{"formula": "Zn5Pd3Ba2", "sg": "Ibam, #72", "xc": "r2SCAN meta-GGA", "5d-projected local density of states at the Fermi level per eV per barium atom": 0.56, "4d-projected local density of states at the Fermi level per eV per palladium atom": 0.13, "3d-projected local density of states at the Fermi level per eV per zinc atom": 0.006}
{"formula": "LaRhIrSnP", "sg": "P4/nmm", "xc": "r2SCAN meta-GGA", "ΔE_f [eV per atom]": -1.0}
{"formula": "In", "sg": "I41/acd", "xc": "r2SCAN meta-GGA", "⟨V_Bader⟩(In) [Å3]": 27.3}
{"formula": "W2CuYbO8", "sg": "P2/c, #13", "xc": "r2SCAN meta-GGA", "unsigned on-site spin magnetic moment (Yb, w/ SOC) [μB]": 0.59, "unsigned on-site spin magnetic moment (Cu, w/ SOC) [μB]": 0.25, "total spin moment (SOC included) [μB per formula unit]": 0.89}